Calculated properties

transition-state theory on r2SCAN+rVV10 predicts that the reaction AlMe3 → AlMe2* + Me* (AlMe3 = trimethylaluminium) at a full inhibitor layer of butanethiol (bound by BuSH → C4H9* + S* + ½ H2; 2.7 per nm²) on bare tungsten(110) (at a gas pressure of 10 Pa, in a 1.48 nm² simulation cell) (remark: not checked against measurements; from a constrained structure, not a true saddle; the inhibitors move aside, over an unknown barrier; the top may be a constrained point on the way into the layer; with estimated vibrations) has an Arrhenius activation energy of the reaction from the adsorbed state at 250 °C of 1.28 eV, a log10 of the frequency factor for reaction of the adsorbed molecule in s⁻¹ at 250 °C of 15.5, a log10 of the rate constant from the adsorbed state in s⁻¹ at 250 °C of 3.1, a common logarithm of the rate coefficient for the reverse process (per second) at 250 °C of 3.4 and a log10 of the site-normalised forward rate (s⁻¹) at 250 °C, reverse step neglected of -2.4.
transition-state theory on ωB97M-V//r2SCAN+rVV10 gives the reaction [C5H7O2]* + Ru(EtCp)2 → EtCp* + [C5H7O2]Ru(EtCp)* (Ru(EtCp)2 = bis(ethylcyclopentadienyl)ruthenium) at a full inhibitor layer of acetylacetone (enol) (bound by Hacac + OH* → C5H7O2* + H2O; 3.6 per nm²) on amorphous Al2O3 with 7.2 OH per nm² (1.11 nm² cell, gas at 10 Pa) (remark: not checked against measurements; a surface atom is drawn up, over an unknown barrier; crowded by its periodic images; from a constrained structure, not a true saddle; one patch of a glass that a learned potential made; the slab has a lower form; with estimated vibrations) an Arrhenius activation energy of the reaction from the adsorbed state at 250 °C of 4.43 eV and a log10 of the rate constant from the adsorbed state in s⁻¹ at 250 °C of -30.8.
transition-state theory on r2SCAN+rVV10 gives the reaction N-H* + Hf(NMe2)4 → N-Hf(NMe2)3* + HNMe2 (Hf(NMe2)4 = tetrakis(dimethylamido)hafnium) at a full inhibitor layer of dichlorodimethylsilane (bound by SiMe2Cl2 + H* → SiC2H6Cl* + HCl; 2.6 per nm²), less one molecule per cell, on amorphous Si₃N₄ with 4.3×10¹⁴ cm⁻² NH₂ and 4.3×10¹⁴ cm⁻² NH (at a gas pressure of 10 Pa, in a 1.16 nm² simulation cell) (remark: not checked against measurements; its edge-sharing tetrahedra may be unusually reactive; one patch of a glass that a learned potential made; the slab has a lower form; with estimated vibrations) an Arrhenius activation energy of the reaction from the adsorbed state at 250 °C of 0.84 eV, a log10 of the frequency factor for reaction of the adsorbed molecule in s⁻¹ at 250 °C of 9.1, a log10 of the rate constant from the adsorbed state in s⁻¹ at 250 °C of 1.0, a common logarithm of the rate coefficient for the reverse process (per second) at 250 °C of 4.3 and a log10 of the reactive sticking coefficient at 250 °C of -10.6.
transition-state theory on HSE06-D3(BJ)//r2SCAN+rVV10 predicts that the reaction MoCl5 → MoCl4* + Cl* at a full inhibitor layer of (dimethylamino)trimethylsilane (bound by SiMe3(NMe2) → SiC3H9* + C2H6N*; 0.7 per nm²) on dried amorphous SiO₂ surface exposing strained Si sites (free OH density 1.4 nm⁻²) (at a gas pressure of 10 Pa, in a 1.45 nm² simulation cell) (remark: not checked against measurements; one patch of a glass that a learned potential made; the slab has a lower form; with estimated vibrations) has an Arrhenius activation energy of the reaction from the adsorbed state at 400 °C of 1.04 eV, a log10 of the rate constant from the adsorbed state in s⁻¹ at 400 °C of 3.9, a common logarithm of the rate coefficient for the reverse process (per second) at 400 °C of 0.5 and a log10 of the site-normalised forward rate (s⁻¹) at 400 °C, reverse step neglected of -2.2.
transition-state theory on optB88-vdW//r2SCAN+rVV10 gives the reaction HfCl4 → HfCl3* + Cl* at a full inhibitor layer of butanoic acid (bound by nPrCOOH → C4H7O2* + ½ H2; 6.3 per nm²), less one molecule per cell, on bare Ru(0001) (1.57 nm² cell, gas at 10 Pa) (remark: not checked against measurements; from a constrained structure, not a true saddle; the inhibitors move aside, over an unknown barrier; the top may be a constrained point on the way into the layer; with estimated vibrations) an Arrhenius activation energy of the reaction from the adsorbed state at 250 °C of 0.87 eV, a log10 of the rate constant from the adsorbed state in s⁻¹ at 250 °C of 3.6 and a log10 of the reactive sticking coefficient at 250 °C of -9.5.
transition-state theory on ωB97M-V//r2SCAN+rVV10 gives the reaction Hf(NMe2)4 → HfC8H24N4(H)* (in which the surface's O-H bond parts, with what it took from the surface in brackets; Hf(NMe2)4 = tetrakis(dimethylamido)hafnium) at a full inhibitor layer of aniline (bound by aniline + OH* → C6H6N* + H2O; 4.2 per nm²), less one molecule per cell, on amorphous HfO₂ with 6.7 OH/nm² (at a gas pressure of 10 Pa, in a 1.19 nm² simulation cell) (remark: not checked against measurements; from a constrained structure, not a true saddle; one patch of a glass that a learned potential made; with estimated vibrations) an Arrhenius activation energy of the reaction from the adsorbed state at 250 °C of 0.14 eV, a log10 of the rate constant from the adsorbed state in s⁻¹ at 250 °C of 8.6, a common logarithm of the rate coefficient for the reverse process (per second) at 250 °C of 11.7 and a log10 of the site-normalised forward rate (s⁻¹) at 250 °C, reverse step neglected of 3.1.
transition-state theory on rev-vdW-DF2//r2SCAN+rVV10 gives the reaction Hf(MeCp)2Me(OMe) → Hf(MeCp)2Me* + OMe* (Hf(MeCp)2Me(OMe) = methoxo(methyl)bis(methylcyclopentadienyl)hafnium) on bare molybdenum(110) (at a gas pressure of 10 Pa, in a 1.12 nm² simulation cell) (remark: this method missed its lab check on sticking probabilities; a higher saddle may lie on the way; crowded by its periodic images; the adsorbed molecule has a nearly broken bond) an Arrhenius activation energy of the reaction from the adsorbed state at 250 °C of 0.62 eV, a log10 of the rate constant from the adsorbed state in s⁻¹ at 250 °C of 6.5 and a log10 of the site-normalised forward rate (s⁻¹) at 250 °C, reverse step neglected of 4.1.